Simulation summary

interstitial hydrogen near the interface between amorphous Al2O3 and the underlying amorphous InGaZnO4, site in a-InGaZnO4 at 0.5 Å from interface no. 1, bound to 1 O in the +1 state and to 1 Ga plus 1 Zn in the -1 state; TASK (remark: one site in one model; a metastable level in HSE06; the same calculation in HSE06 missed its lab check); E_t − E_v (0/-1), a-InGaZnO4: 0.74 eV
O vacancy with added H near the amorphous SiO2/amorphous InGaZnO4 interface (model 2), 5.7 Å into the a-SiO2 from interface 1; r2SCAN (remark: one site in one model; one charge is only metastable; the same calculation in HSE06 missed its lab check); E_t − E_v (+1/0), a-InGaZnO4: 2.35 eV